* Li4CTe6O (P-62m): MACE-MPA-0 (machine-learned potential) volume 23.6 Å³/atom